Relaxed structures from a DFT study of Co at the coincidence interface of Rh(111) with N-terminated WC-type TaN(0001)

They can include metastable forms and reference structures, such as a clean host or a free molecule. Learned potentials proposed many of the starting structures, and made any amorphous part.

A periodic cell (CoN52Rh95Ta39, net moment 2.5 μB), relaxed in r2SCAN with the first 42 atoms held:
187
Lattice="10.7495 0 0 -5.3747 9.3093 0 -5.3747 3.1031 22.7178" pbc="T T T"
Ta 5.364 3.093 19.242
Ta -2.479 3.802 19.221
Ta 3.282 5.258 19.212
Ta -4.564 5.951 19.209
Ta -1.654 6.655 19.212
Ta 1.223 7.398 19.221
Ta -6.622 8.13 19.209
Ta -3.706 8.823 19.209
Ta -0.821 9.541 19.242
Ta -8.687 10.27 19.242
Ta -5.771 10.991 19.212
Ta -2.888 11.704 19.221
Ta 0.41 4.532 19.253
N -2.947 5.473 20.343
N 2.905 6.968 20.343
N -4.964 7.635 20.312
N -4.101 10.463 20.343
N -0.821 3.292 20.441
N 2.099 4.085 20.441
N -5.826 4.811 20.35
N -0.047 6.218 20.441
N -2.087 8.3 20.35
N 0.832 9.041 20.45
N -6.979 9.793 20.35
N -1.27 11.221 20.45
N -9.081 11.952 20.45
Rh 0.444 7.637 22.11
Rh -7.671 12.317 22.11
Rh -2.291 12.259 22.11
Rh 1.814 5.198 22.228
Rh -6.22 5.251 22.236
Rh -3.533 5.37 22.234
Rh -0.868 5.414 22.228
Rh -7.641 7.527 22.234
Rh -2.272 7.739 22.236
Rh -9.038 9.901 22.182
Rh -6.401 9.914 22.236
Rh -3.719 10.006 22.234
Rh -0.965 10.03 22.182
Rh -10.265 12.283 22.182
Rh -5.089 12.293 22.228
Rh -4.964 7.635 22.28
Rh 0.443 1.429 1.694
Rh 3.116 1.448 1.683
Rh 5.783 1.43 1.696
Rh 8.49 1.417 1.687
Rh -0.923 3.744 1.706
Rh 7.129 3.732 1.677
Rh 1.758 3.774 1.706
Rh 4.441 3.782 1.687
Rh -2.297 6.056 1.692
Rh 0.39 6.08 1.705
Rh 3.079 6.116 1.692
Rh 5.768 6.075 1.657
Rh -3.606 8.405 1.659
Rh -0.957 8.402 1.688
Rh 1.728 8.422 1.676
Rh 4.437 8.431 1.658
Rh -0.942 0.65 3.867
Rh 1.75 0.648 3.879
Rh 4.44 0.659 3.875
Rh 7.121 0.655 3.869
Rh -2.287 2.978 3.879
Rh 0.409 2.977 3.888
Rh 3.102 2.982 3.883
Rh 5.785 2.981 3.869
Rh -3.63 5.312 3.875
Rh -0.944 5.312 3.888
Rh 1.755 5.318 3.885
Rh 4.447 5.312 3.865
Rh -4.968 7.637 3.859
Rh -2.283 7.644 3.869
Rh 0.407 7.645 3.878
Rh 3.098 7.642 3.877
Rh -0.938 2.212 6.068
Rh 1.759 2.209 6.078
Rh 4.439 2.202 6.096
Rh 7.119 2.21 6.094
Rh -2.288 4.529 6.075
Rh 0.408 4.536 6.067
Rh 3.09 4.528 6.058
Rh 5.767 4.53 6.076
Rh -3.631 6.855 6.058
Rh -0.934 6.862 6.069
Rh 1.747 6.873 6.079
Rh 4.424 6.868 6.061
Rh -4.964 9.191 6.057
Rh -2.273 9.186 6.078
Rh 0.409 9.194 6.091
Rh 3.091 9.201 6.075
Rh 0.366 1.426 8.247
Rh -2.269 6.129 8.25
Rh 5.779 6.092 8.243
Rh -3.633 8.42 8.241
Rh 3.08 1.42 8.287
Rh 5.782 1.433 8.27
Rh 8.441 1.451 8.277
Rh 1.738 3.726 8.261
Rh 4.432 3.737 8.281
Rh -0.968 3.794 8.26
Rh 7.113 3.783 8.283
Rh 0.448 6.104 8.259
Rh 3.114 6.075 8.272
Rh -0.906 8.434 8.283
Rh 1.781 8.409 8.301
Rh 4.423 8.406 8.253
Rh 0.275 2.986 10.417
Rh 1.808 5.214 10.41
Rh 4.49 5.268 10.427
Rh -3.58 5.399 10.435
Rh -0.871 5.44 10.421
Rh -4.999 7.638 10.383
Rh -2.27 7.721 10.421
Rh -6.393 9.943 10.412
Rh -3.727 9.97 10.433
Rh 5.814 2.986 10.49
Rh -2.304 3.092 10.546
Co 3.125 7.538 10.457
Rh 1.743 9.949 10.478
Rh -0.955 10.003 10.491
Rh 3.007 2.926 10.551
Rh 0.547 7.616 10.554
N 4.122 1.911 12.197
N 7.042 2.625 12.195
N -0.822 3.276 12.219
N 2.116 4.083 12.213
N -0.056 6.227 12.219
N 0.821 9.048 12.19
N 4.94 4.813 12.3
N -2.946 5.476 12.312
N 2.925 6.981 12.271
N -4.97 7.632 12.348
N -2.099 8.306 12.302
N -6.983 9.762 12.293
N -4.103 10.457 12.315
Ta 2.492 2.397 13.43
Ta 5.369 3.093 13.413
Ta -2.476 3.795 13.43
Ta 0.413 4.53 13.391
Ta 3.284 5.263 13.432
Ta -4.563 5.948 13.449
Ta -1.653 6.651 13.441
Ta 1.229 7.395 13.418
Ta -3.705 8.822 13.449
Ta -0.822 9.54 13.411
Ta 2.065 10.264 13.409
Ta -5.773 10.987 13.438
Ta -6.628 8.127 13.457
N -3.723 2.613 14.902
N -0.819 3.336 14.911
N 2.062 4.064 14.909
N 4.953 4.761 14.925
N -2.896 5.463 14.932
N -0.006 6.193 14.91
N 2.874 6.927 14.924
N -4.962 7.633 14.943
N -2.059 8.35 14.926
N 0.818 9.068 14.899
N -7.038 9.793 14.926
N -4.118 10.509 14.932
N -1.235 11.218 14.902
Ta 2.484 2.387 16.326
Ta 5.372 3.096 16.327
Ta -2.481 3.808 16.326
Ta 0.412 4.531 16.324
Ta 3.298 5.25 16.324
Ta -4.552 5.956 16.328
Ta -1.655 6.671 16.326
Ta 1.231 7.397 16.323
Ta -6.622 8.117 16.328
Ta -3.716 8.829 16.328
Ta -0.827 9.545 16.326
Ta 2.062 10.261 16.326
Ta -5.785 10.98 16.326
N -0.819 3.337 17.74
N 2.06 4.063 17.739
N 4.951 4.762 17.728
N -2.899 5.465 17.722
N -0.007 6.193 17.74
N 2.874 6.93 17.721
N -4.964 7.634 17.715
N -2.059 8.348 17.728
N 0.818 9.069 17.75
N -7.034 9.793 17.728
N -4.117 10.507 17.722
N -3.723 2.614 17.751
N -1.236 11.219 17.75

A periodic cell (CoN52Rh95Ta39, net moment 2.2 μB), relaxed in r2SCAN with the first 42 atoms held:
187
Lattice="10.7495 0 0 -5.3747 9.3093 0 -5.3747 3.1031 22.7178" pbc="T T T"
Ta 5.364 3.093 19.242
Ta -2.479 3.802 19.221
Ta 3.282 5.258 19.212
Ta -4.564 5.951 19.209
Ta -1.654 6.655 19.212
Ta 1.223 7.398 19.221
Ta -6.622 8.13 19.209
Ta -3.706 8.823 19.209
Ta -0.821 9.541 19.242
Ta -8.687 10.27 19.242
Ta -5.771 10.991 19.212
Ta -2.888 11.704 19.221
Ta 0.41 4.532 19.253
N -2.947 5.473 20.343
N 2.905 6.968 20.343
N -4.964 7.635 20.312
N -4.101 10.463 20.343
N -0.821 3.292 20.441
N 2.099 4.085 20.441
N -5.826 4.811 20.35
N -0.047 6.218 20.441
N -2.087 8.3 20.35
N 0.832 9.041 20.45
N -6.979 9.793 20.35
N -1.27 11.221 20.45
N -9.081 11.952 20.45
Rh 0.444 7.637 22.11
Rh -7.671 12.317 22.11
Rh -2.291 12.259 22.11
Rh 1.814 5.198 22.228
Rh -6.22 5.251 22.236
Rh -3.533 5.37 22.234
Rh -0.868 5.414 22.228
Rh -7.641 7.527 22.234
Rh -2.272 7.739 22.236
Rh -9.038 9.901 22.182
Rh -6.401 9.914 22.236
Rh -3.719 10.006 22.234
Rh -0.965 10.03 22.182
Rh -10.265 12.283 22.182
Rh -5.089 12.293 22.228
Rh -4.964 7.635 22.28
Rh 0.444 1.427 1.692
Rh 3.118 1.443 1.678
Rh 5.784 1.429 1.704
Rh 8.491 1.415 1.687
Rh -0.922 3.742 1.706
Rh 7.13 3.73 1.679
Rh 1.759 3.773 1.706
Rh 4.443 3.779 1.688
Rh -2.296 6.054 1.692
Rh 0.392 6.079 1.706
Rh 3.081 6.113 1.692
Rh 5.769 6.072 1.657
Rh -3.604 8.402 1.658
Rh -0.955 8.4 1.688
Rh 1.73 8.421 1.679
Rh 4.439 8.429 1.658
Rh -0.938 0.646 3.867
Rh 1.753 0.646 3.874
Rh 7.125 0.65 3.876
Rh 4.439 0.656 3.876
Rh -2.284 2.975 3.88
Rh 0.411 2.973 3.888
Rh 3.103 2.977 3.88
Rh 5.788 2.98 3.876
Rh -3.628 5.311 3.875
Rh -0.942 5.309 3.888
Rh 1.758 5.313 3.887
Rh 4.448 5.308 3.867
Rh -4.965 7.635 3.863
Rh -2.281 7.641 3.867
Rh 0.409 7.642 3.88
Rh 3.103 7.638 3.874
Rh -0.935 2.206 6.068
Rh 1.761 2.202 6.076
Rh 4.44 2.201 6.097
Rh 7.122 2.206 6.097
Rh -2.288 4.525 6.077
Rh 0.408 4.532 6.066
Rh 3.094 4.532 6.068
Rh 5.772 4.525 6.072
Rh -3.629 6.851 6.062
Rh -0.935 6.857 6.068
Rh 1.749 6.869 6.075
Rh 4.436 6.869 6.062
Rh -4.957 9.186 6.062
Rh -2.268 9.181 6.072
Rh 0.411 9.19 6.097
Rh 3.095 9.199 6.071
Rh 0.369 1.419 8.248
Rh -2.269 6.123 8.248
Rh 3.123 6.056 8.248
Rh 3.079 1.408 8.286
Rh 5.782 1.429 8.274
Rh 8.444 1.444 8.278
Rh 1.741 3.714 8.258
Rh 4.439 3.727 8.279
Rh -0.968 3.786 8.259
Rh 7.115 3.782 8.285
Rh 0.45 6.097 8.258
Rh 5.783 6.1 8.265
Rh -3.637 8.403 8.265
Rh -0.91 8.427 8.279
Rh 1.778 8.409 8.284
Rh 4.453 8.403 8.265
Rh 0.276 2.979 10.414
Rh 1.818 5.195 10.411
Rh 4.492 5.26 10.419
Rh -3.582 5.4 10.433
Rh -0.873 5.423 10.414
Co -4.968 7.636 10.444
Rh 3.154 7.553 10.433
Rh -2.266 7.706 10.418
Rh -6.38 9.94 10.418
Rh -3.726 9.953 10.433
Rh 3.012 2.908 10.549
Rh 5.82 2.986 10.49
Rh -2.304 3.088 10.549
Rh 0.512 7.6 10.548
Rh 1.736 9.925 10.49
Rh -0.962 9.994 10.49
N 4.121 1.914 12.196
N 7.037 2.626 12.196
N -0.824 3.281 12.22
N 2.111 4.088 12.22
N -0.056 6.226 12.22
N 0.821 9.055 12.196
N 4.934 4.815 12.296
N -2.946 5.477 12.312
N 2.907 6.965 12.312
N -4.965 7.635 12.305
N -2.097 8.308 12.297
N -6.981 9.782 12.297
N -4.106 10.463 12.312
Ta 2.491 2.398 13.431
Ta 5.368 3.098 13.412
Ta -2.478 3.797 13.43
Ta 0.41 4.532 13.393
Ta 3.282 5.259 13.439
Ta -4.563 5.954 13.441
Ta -1.655 6.656 13.439
Ta 1.218 7.401 13.43
Ta -6.622 8.129 13.441
Ta -3.709 8.824 13.44
Ta -0.826 9.543 13.412
Ta 2.064 10.265 13.412
Ta -5.771 10.991 13.44
N -3.724 2.614 14.902
N -0.821 3.338 14.912
N 2.06 4.064 14.912
N 4.955 4.764 14.924
N -2.898 5.465 14.929
N -0.009 6.196 14.912
N 2.872 6.931 14.93
N -4.965 7.635 14.93
N -2.063 8.352 14.924
N 0.816 9.071 14.902
N -7.036 9.79 14.924
N -4.118 10.51 14.93
N -1.237 11.22 14.902
Ta 2.483 2.389 16.326
Ta 5.372 3.098 16.326
Ta -2.483 3.809 16.326
Ta 0.41 4.532 16.325
Ta 3.298 5.252 16.326
Ta -4.553 5.957 16.325
Ta -1.657 6.673 16.326
Ta 1.23 7.399 16.326
Ta -6.623 8.118 16.325
Ta -3.717 8.83 16.325
Ta -0.828 9.547 16.326
Ta 2.061 10.262 16.327
Ta -5.785 10.98 16.326
N -0.82 3.338 17.74
N 2.06 4.064 17.74
N 4.951 4.764 17.727
N -2.9 5.466 17.721
N -0.009 6.194 17.74
N 2.875 6.931 17.721
N -4.964 7.635 17.713
N -2.06 8.348 17.727
N -7.034 9.793 17.727
N -4.118 10.507 17.721
N -3.724 2.615 17.751
N 0.817 9.07 17.75
N -1.237 11.22 17.75

A periodic cell (CoN52Rh95Ta39, net moment 3.3 μB), relaxed in r2SCAN with the first 42 atoms held:
187
Lattice="10.7495 0 0 -5.3747 9.3093 0 -5.3747 3.1031 22.7178" pbc="T T T"
Ta 5.364 3.093 19.242
Ta -2.479 3.802 19.221
Ta 3.282 5.258 19.212
Ta -4.564 5.951 19.209
Ta -1.654 6.655 19.212
Ta 1.223 7.398 19.221
Ta -6.622 8.13 19.209
Ta -3.706 8.823 19.209
Ta -0.821 9.541 19.242
Ta -8.687 10.27 19.242
Ta -5.771 10.991 19.212
Ta -2.888 11.704 19.221
Ta 0.41 4.532 19.253
N -2.947 5.473 20.343
N 2.905 6.968 20.343
N -4.964 7.635 20.312
N -4.101 10.463 20.343
N -0.821 3.292 20.441
N 2.099 4.085 20.441
N -5.826 4.811 20.35
N -0.047 6.218 20.441
N -2.087 8.3 20.35
N 0.832 9.041 20.45
N -6.979 9.793 20.35
N -1.27 11.221 20.45
N -9.081 11.952 20.45
Rh 0.444 7.637 22.11
Rh -7.671 12.317 22.11
Rh -2.291 12.259 22.11
Rh 1.814 5.198 22.228
Rh -6.22 5.251 22.236
Rh -3.533 5.37 22.234
Rh -0.868 5.414 22.228
Rh -7.641 7.527 22.234
Rh -2.272 7.739 22.236
Rh -9.038 9.901 22.182
Rh -6.401 9.914 22.236
Rh -3.719 10.006 22.234
Rh -0.965 10.03 22.182
Rh -10.265 12.283 22.182
Rh -5.089 12.293 22.228
Rh -4.964 7.635 22.28
Rh 0.446 1.417 1.69
Rh 3.119 1.436 1.677
Rh 5.786 1.421 1.693
Rh 8.493 1.406 1.685
Rh -0.917 3.733 1.708
Rh 7.131 3.723 1.681
Rh 1.761 3.766 1.704
Rh 4.443 3.773 1.685
Rh -2.293 6.049 1.695
Rh 0.395 6.072 1.705
Rh 3.082 6.106 1.692
Rh 5.769 6.065 1.656
Rh -3.602 8.396 1.657
Rh -0.952 8.393 1.685
Rh 1.731 8.414 1.677
Rh 4.44 8.421 1.658
Rh -0.935 0.635 3.867
Rh 1.76 0.635 3.875
Rh 4.442 0.646 3.87
Rh 7.125 0.639 3.869
Rh -2.281 2.963 3.877
Rh 0.414 2.961 3.882
Rh 3.107 2.961 3.88
Rh 5.791 2.965 3.865
Rh -3.624 5.296 3.871
Rh -0.937 5.296 3.885
Rh 1.761 5.299 3.889
Rh 4.451 5.292 3.868
Rh -4.961 7.622 3.859
Rh -2.277 7.628 3.862
Rh 0.411 7.631 3.88
Rh 3.104 7.626 3.874
Rh -0.929 2.192 6.065
Rh 1.771 2.18 6.084
Rh 4.433 2.175 6.103
Rh 7.123 2.189 6.09
Rh -2.281 4.505 6.075
Rh 0.412 4.511 6.066
Rh 3.094 4.507 6.069
Rh 5.776 4.502 6.071
Rh -3.617 6.832 6.052
Rh -0.933 6.843 6.064
Rh 4.439 6.846 6.054
Rh 1.749 6.85 6.075
Rh -4.949 9.172 6.057
Rh -2.266 9.177 6.087
Rh 0.41 9.175 6.092
Rh 3.098 9.184 6.074
Rh 0.395 1.399 8.245
Rh 3.123 6.027 8.246
Rh -2.259 6.104 8.241
Rh 5.791 6.062 8.235
Rh -3.609 8.409 8.238
Rh 4.442 8.387 8.236
Co 3.085 1.39 8.299
Rh 5.771 1.406 8.267
Rh 8.443 1.423 8.276
Rh 1.76 3.676 8.262
Rh 4.434 3.687 8.277
Rh -0.954 3.757 8.255
Rh 7.118 3.752 8.278
Rh 0.459 6.07 8.259
Rh -0.912 8.415 8.273
Rh 1.772 8.388 8.282
Rh 0.296 2.939 10.407
Rh 1.836 5.145 10.434
Rh 4.504 5.239 10.419
Rh -3.564 5.366 10.42
Rh -0.859 5.378 10.4
Rh 3.134 7.527 10.421
Rh -4.969 7.613 10.38
Rh -2.254 7.686 10.42
Rh -6.384 9.911 10.417
Rh -3.71 9.936 10.427
Rh -0.953 9.961 10.44
Rh 3.075 2.869 10.496
Rh 5.825 2.956 10.489
Rh -2.29 3.061 10.546
Rh 1.732 9.897 10.494
Rh 0.504 7.567 10.553
N 4.112 1.926 12.179
N 7.036 2.635 12.197
N -0.832 3.29 12.22
N 2.085 4.122 12.236
N -0.056 6.245 12.214
N 0.827 9.062 12.201
N 4.931 4.829 12.306
N -2.956 5.483 12.31
N 2.907 6.979 12.315
N -4.965 7.642 12.347
N -2.098 8.325 12.292
N -6.975 9.786 12.303
N -4.097 10.483 12.303
Ta 2.489 2.416 13.422
Ta 5.362 3.103 13.41
Ta -2.482 3.806 13.429
Ta 0.398 4.543 13.398
Ta 3.278 5.269 13.442
Ta -1.66 6.668 13.437
Ta 1.215 7.412 13.431
Ta -3.707 8.838 13.442
Ta -0.825 9.557 13.406
Ta 2.063 10.275 13.413
Ta -5.77 11 13.44
Ta -4.564 5.959 13.453
Ta -6.626 8.14 13.454
N -3.726 2.621 14.903
N -0.824 3.345 14.914
N 2.056 4.072 14.915
N 4.951 4.767 14.928
N -2.9 5.473 14.931
N -0.013 6.204 14.912
N 2.87 6.938 14.934
N -4.965 7.643 14.942
N -2.063 8.36 14.921
N 0.814 9.08 14.903
N -7.038 9.799 14.928
N -4.121 10.519 14.928
N -1.238 11.228 14.897
Ta 2.481 2.394 16.324
Ta 5.37 3.102 16.326
Ta -2.484 3.814 16.326
Ta 0.408 4.538 16.327
Ta 3.296 5.256 16.328
Ta -4.555 5.962 16.328
Ta -1.658 6.679 16.325
Ta 1.228 7.404 16.327
Ta -6.624 8.124 16.329
Ta -3.718 8.836 16.326
Ta -0.83 9.552 16.324
Ta 2.06 10.267 16.328
Ta -5.787 10.986 16.327
N -0.821 3.341 17.741
N 2.058 4.066 17.74
N 4.95 4.766 17.729
N -2.9 5.469 17.722
N -0.01 6.198 17.74
N 2.873 6.935 17.723
N -4.964 7.639 17.715
N -2.061 8.352 17.727
N -7.035 9.797 17.729
N -4.118 10.511 17.721
N -1.238 11.223 17.75
N -3.725 2.618 17.751
N 0.816 9.074 17.75

A slab (CoN52Rh95Ta39, net moment 6.9 μB), relaxed in r2SCAN with the first 42 atoms held:
187
Lattice="10.7495 0 0 -5.3747 9.3093 0 0 0 33.78" pbc="T T F"
Ta 4.554 0.231 13.391
Ta 7.436 0.96 13.391
Ta -0.397 1.681 13.361
Ta 2.486 2.393 13.37
Ta 5.363 3.092 13.391
Ta 8.27 3.801 13.37
Ta 0.41 4.53 13.402
Ta 3.281 5.257 13.361
Ta 6.184 5.95 13.358
Ta -1.655 6.654 13.361
Ta 1.222 7.397 13.37
Ta 4.126 8.129 13.358
Ta -3.707 8.822 13.358
N 9.144 0.483 14.499
N 1.273 1.152 14.492
N 4.922 4.809 14.499
N -2.947 5.472 14.492
N 2.904 6.967 14.492
N 5.784 7.633 14.461
N -2.088 8.299 14.499
N 4.104 1.91 14.599
N 7.043 2.641 14.599
N -0.821 3.291 14.59
N 2.099 4.084 14.59
N -0.048 6.216 14.59
N 0.832 9.04 14.599
Rh 7.085 0.591 16.331
Rh 4.41 0.719 16.331
Rh 3.083 2.949 16.259
Rh 5.859 2.972 16.331
Rh 8.452 3.007 16.259
Rh 0.443 7.636 16.259
Rh 9.723 0.604 16.385
Rh 1.655 0.696 16.383
Rh 0.285 2.982 16.377
Rh 1.813 5.197 16.377
Rh 4.528 5.25 16.385
Rh -0.869 5.412 16.377
Rh 7.215 5.369 16.383
Rh 3.107 7.526 16.383
Rh 5.784 7.633 16.429
Rh -2.273 7.738 16.385
N 9.09 0.481 6.506
N 1.235 1.196 6.505
N 4.129 1.912 6.512
N 7.023 2.629 6.512
N -0.832 3.346 6.51
N 2.062 4.06 6.51
N 4.956 4.776 6.507
N -2.9 5.493 6.505
N -0.004 6.209 6.511
N 2.889 6.926 6.505
N 5.783 7.641 6.499
N -2.072 8.358 6.507
N 0.822 9.074 6.512
Ta 4.545 0.234 7.523
Ta 7.437 0.954 7.522
Ta -0.419 1.671 7.517
Ta 2.474 2.383 7.52
Ta 5.368 3.099 7.523
Ta 8.264 3.819 7.52
Ta 0.409 4.532 7.526
Ta 3.301 5.247 7.517
Ta 6.196 5.965 7.511
Ta -1.657 6.68 7.517
Ta 1.237 7.396 7.52
Ta 4.13 8.114 7.511
Ta -3.725 8.829 7.511
N 9.09 0.477 9.094
N 1.241 1.191 9.093
N 4.134 1.903 9.101
N 7.023 2.618 9.101
N -0.828 3.338 9.1
N 2.061 4.053 9.1
N 4.954 4.764 9.094
N -2.897 5.48 9.093
N -0.003 6.197 9.1
N 2.886 6.918 9.093
N 5.785 7.633 9.087
N -2.065 8.348 9.094
N 0.822 9.067 9.101
Ta 4.545 0.234 10.485
Ta 7.437 0.95 10.485
Ta -0.413 1.668 10.476
Ta 2.48 2.384 10.48
Ta 5.371 3.097 10.485
Ta 8.266 3.811 10.48
Ta 0.41 4.53 10.49
Ta 3.3 5.248 10.476
Ta 6.196 5.959 10.468
Ta -1.657 6.674 10.476
Ta 1.233 7.396 10.48
Ta 4.129 8.114 10.468
Ta -3.721 8.827 10.468
N 9.09 0.48 11.883
N 1.254 1.194 11.875
N 4.136 1.909 11.909
N 7.026 2.614 11.909
N -0.822 3.335 11.899
N 2.061 4.061 11.899
N 4.952 4.764 11.883
N -2.901 5.467 11.876
N -0.01 6.194 11.899
N 2.876 6.93 11.876
N 5.784 7.633 11.864
N -2.064 8.347 11.883
N 0.817 9.068 11.909
Rh 1.728 2.21 18.541
Rh 4.437 2.215 18.53
Rh 7.144 2.198 18.531
Rh -2.256 4.549 18.543
Rh 1.76 6.831 18.542
Rh 0.4 9.173 18.526
Rh -0.958 2.197 18.55
Rh 0.41 4.529 18.564
Rh 3.114 4.511 18.553
Rh 5.816 4.53 18.561
Rh 4.452 6.842 18.569
Rh -3.614 6.876 18.57
Rh -0.927 6.882 18.552
Rh -4.983 9.182 18.574
Rh -2.29 9.213 18.556
Rh 3.08 9.158 18.555
Rh 0.405 1.427 20.745
Rh 3.103 1.426 20.735
Rh 5.785 1.426 20.732
Rh 8.464 1.433 20.728
Rh 1.751 3.746 20.734
Rh 4.439 3.745 20.733
Rh -0.937 3.758 20.734
Rh 7.126 3.751 20.74
Rh -2.273 6.085 20.741
Rh 0.417 6.082 20.734
Rh 3.099 6.076 20.741
Rh 5.788 6.075 20.748
Rh -0.926 8.412 20.733
Rh 1.755 8.412 20.739
Rh -3.62 8.415 20.756
Rh 4.438 8.412 20.756
Rh 7.13 0.649 22.942
Rh 4.439 0.652 22.942
Rh 0.413 2.973 22.949
Rh 3.099 2.979 22.943
Rh 5.789 2.978 22.943
Rh 8.477 2.974 22.943
Rh 1.754 5.304 22.95
Rh 4.443 5.308 22.943
Rh 7.132 5.306 22.946
Rh -2.282 7.635 22.944
Rh 0.408 7.633 22.944
Rh 3.102 7.634 22.945
Rh 1.747 0.65 22.954
Rh 9.825 0.647 22.953
Rh -0.932 5.303 22.95
Rh 5.786 7.641 22.957
Rh -0.923 2.182 25.122
Rh 1.747 2.186 25.123
Rh 4.441 2.202 25.118
Rh 7.131 2.199 25.118
Rh -2.277 4.527 25.121
Rh 0.41 4.525 25.127
Rh 3.098 4.53 25.12
Rh 5.785 4.529 25.118
Rh -3.632 6.873 25.123
Rh -0.939 6.859 25.125
Rh 1.755 6.86 25.125
Rh 4.449 6.873 25.12
Co -4.963 9.187 25.145
Rh -2.297 9.187 25.121
Rh 0.408 9.184 25.119
Rh 3.115 9.185 25.121
Rh 0.412 1.404 27.245
Rh -3.637 8.417 27.245
Rh 4.462 8.418 27.243
Rh 3.098 1.426 27.27
Rh 5.788 1.424 27.27
Rh 8.476 1.426 27.271
Rh -0.931 3.753 27.273
Rh 1.755 3.752 27.274
Rh 4.442 3.754 27.269
Rh 7.134 3.755 27.27
Rh -2.276 6.082 27.272
Rh 0.413 6.08 27.274
Rh 3.102 6.081 27.272
Rh 5.787 6.083 27.269
Rh -0.931 8.408 27.271
Rh 1.758 8.407 27.272
